Computed values

Q: What does phonons at Γ and the response to a field (r²SCAN) give for wurtzite ZnO (space group P63mc)?
A: The static dielectric constant used in AMSET is 9.1 and the effective PO phonon energy ħω_PO is 70 meV.

Task: estimate the r²SCAN+U result for Ni$_2$(SeO$_3$)F$_2$ (space group Pnma).
Answer: K$_0$ 92 GPa

Q: What does r²SCAN, intrinsic part, bands filled at 300 K give for PaHf (space group P4/mmm)?
A: The r2SCAN spin Hall conductivity with spin polarization parallel to the spin current is 236 ħ/e S/cm and the intrinsic spin Hall conductivity calculated with r²SCAN is -1 ħ/e S/cm.

Q: What does Boltzmann equation in r²SCAN give for tungstia (space group P6) (temperature: 300)?
A: The orientation-averaged phonon thermal conductivity at 300 K from r²SCAN Boltzmann transport calculations is 3.78 W/m-K, the lattice thermal conductivity along the least conductive direction at 300 K (BTE, r2SCAN) is 1.94 W/m-K, the ratio of κ$_L$ in the most conductive direction to that in the least conductive at 300 K (Boltzmann transport, r²SCAN) is 3.83, the mean phonon Γ/ω at 300 K (r2SCAN BTE) is 2.66 % and the coherence fraction κ$_C$/(κ$_P$ + κ$_C$) at 300 K from r2SCAN BTE calculations is 21.48 %.